DFT results

Crystal; Case; Theory; Remark; Fermi contact term for ⁶⁹Ga [MHz]; Anisotropic part (A∥ − a_iso)/2 of the ⁶⁹Ga hyperfine interaction [MHz]
GaN (gallium nitride); Pt_i defect, charge +3, spin 1/2, about C1 symmetry, nucleus: Ga with 4 N at 1.89 to 1.99 Å and 1 Ga at 2.73 Å, 3.94 Å from the atom with the most spin; DD-PBE0 on HSE06 geometries; "this charge is never the stable one; the isotropic part lacks core polarization"; 12.4; 7.48